DFT-r2SCAN run on β-NaAlO2 finished: magnetic moment = 0.00 μB/atom
DFT-r2SCAN run on CuPS [Pnma, orthorhombic] finished: magnetic moment = 0.00 μB/atom
DFT-r2SCAN run on BaIr2P2 [P3121, trigonal] finished: magnetic moment = 0.00 μB/atom
r2SCAN+rVV10 run on AgI2 [R-3m, rhombohedral] finished: magnetic moment = 0.00 μB/atom
r2SCAN+rVV10 run on CaBeAs2 [P4/nmm, tetragonal] finished: magnetic moment = 0.00 μB/atom
DFT-PBEsol run on ScAl2Si2 [P-3m1, trigonal] finished: magnetic moment = 0.00 μB/atom
DFT-r2SCAN run on BaCu2SnS4 [P3121, trigonal] finished: magnetic moment = 0.00 μB/atom
DFT-r2SCAN run on YCd3 [Cmcm, orthorhombic] finished: magnetic moment = 0.00 μB/atom
DFT-r2SCAN run on anatase-type TaON finished: magnetic moment = 0.00 μB/atom
r2SCAN+rVV10 run on cubic CsSnI3 [Pm-3m, cubic] finished: magnetic moment = 0.00 μB/atom
r2SCAN+rVV10 run on MgNH [P4/nmm, tetragonal] finished: magnetic moment = 0.00 μB/atom
r2SCAN+rVV10 run on Zn2I3Cl [P2221] finished: magnetic moment = 0.00 μB/atom
r2SCAN+rVV10 run on KSrCu2P2 [P-3m1, trigonal] finished: magnetic moment = 0.00 μB/atom
DFT-r2SCAN run on Pt2CuGa [P4/mmm, tetragonal] finished: magnetic moment = 0.00 μB/atom
DFT-r2SCAN run on AgTe2 [Pa-3] finished: magnetic moment = 0.00 μB/atom
DFT-r2SCAN run on Ti2TaS3 [P-6m2] finished: magnetic moment = 0.00 μB/atom
rev-vdW-DF2 run on Cu2WSe4 [I-42m, tetragonal] finished: magnetic moment = 0.00 μB/atom
DFT-r2SCAN run on MgHfN2 [I41/amd, tetragonal] finished: magnetic moment = 0.00 μB/atom
DFT-r2SCAN run on TiWB2O8 [I-4] finished: magnetic moment = 0.00 μB/atom
DFT-r2SCAN run on CsCl-type AgBr [Pm-3m] finished: magnetic moment = 0.00 μB/atom
DFT-r2SCAN run on LiAlO2 [P63mc, hexagonal] finished: magnetic moment = 0.00 μB/atom
DFT-r2SCAN run on ThRu2SiC [Cmcm] finished: magnetic moment = 0.00 μB/atom
DFT-r2SCAN run on Ta3Sb5O16 [P1] finished: magnetic moment = 0.00 μB/atom
DFT-r2SCAN run on CsSiBr3 [R3m, rhombohedral] finished: magnetic moment = 0.00 μB/atom